Calculations on the second transition state in the aqueous cleavage of the Si-Si bond of Si(SiH3)(OH)2-SiH3 (a cluster model of silicon) by NH3 (3 further explicit waters, etchant at 1 mol/L, associative path; at this point: Si-Si breaks) with ωB97M-V/SMD//B3LYP-D4 yield a Wiberg bond index of the Si–Si bond to the leaving group of 0.14, a q_IAO(central Si) of 1.44 e and an intrinsic atomic orbital (IAO) charge of the departing silicon of -0.24 e.
With DFT-PBEsol, we obtain for the bcc Mo Σ3 (111)[1-10] symmetric tilt GB with Cl at the boundary (1.45 solutes per nm² of boundary) (remark: the same calculation in r2SCAN missed its lab check) a segregation energy at the most stable site, relative to the most stable site in bulk Mo (negative = bound) of -1.72 eV.
Calculations on monoclinic HfO₂ (P21/c) alloyed with Sn at 6.25% of the metal sites (zero pressure, one Hf₃₀Sn₂O₆₄ SQS) with HSE06 on r2SCAN+rVV10 geometries (remark: not checked against measurements) yield a calculated E_g (counting any defect levels) of 5.36 eV.
Calculations on a surface Hf atom (bonded to 3 O and 3 F, and to N of the adsorbate; 2.2 Å below the adsorbate-free surface's top heavy atom) beside intact adsorbed aniline on fluorinated monoclinic HfO2(-111), with 18.3 F per nm² (coverage 0.76 per nm²) with r2SCAN on r2SCAN+rVV10 geometries (remark: the surface is metastable, as it has a lower form; a bond of the surface opens) yield a ground-state Bader charge of Hf of 2.65 e.
With LAK, we obtain for orthorhombic MgPd₂ (Pnma) (r2SCAN-optimized geometry with lattice parameters b < a < c) a specific Sharvin conductance, (001) plane of 0.448 ×10¹⁵ S/m², a specific Sharvin conductance, (100) plane of 0.473 ×10¹⁵ S/m², a specific Sharvin conductance, (010) plane of 0.289 ×10¹⁵ S/m², a specific Sharvin conductance, (110) plane of 0.385 ×10¹⁵ S/m², a specific Sharvin conductance, (101) plane of 0.477 ×10¹⁵ S/m² and a specific Sharvin conductance, (011) plane of 0.337 ×10¹⁵ S/m².
With r2SCAN+rVV10, we obtain for a Zn interstitial in 2H-MoTe₂ (P6₃/mmc) a Bader charge of the Zn atom in charge state +2 of 0.63 e, a Bader charge of the Zn atom in charge state +1 of 0.50 e and a Bader charge of the Zn atom in charge state 0 of 0.37 e.
Calculations on off-center substitutional C at the Rh site in orthorhombic Rh₂Si (Pnma) (Rh 4c site with nearest-neighbor Si at 2.39 Å) with DFT-PBEsol (remark: not checked against measurements; a host atom left its site as it relaxed) yield a relative formation energy of C (most stable site = 0) under extreme Rh-rich conditions, at which a native defect forms at no energy cost of 3.47 eV, a relative formation energy of C (most stable site = 0) under extreme Si-rich conditions, at which a native defect forms at no energy cost of 0.45 eV and a defect formation energy relative to the lowest-energy C site, with chemical potentials halfway between their extremes of 1.40 eV.
With r2SCAN+rVV10, we obtain for Cr on In's site in zinc-blende InSb (F-43m) an unpaired-electron count n_unp at a net charge of 0 of 3 and an on-site magnetic moment of Cr in the 0 charge state, integrated over the PAW sphere of 3.26 μB.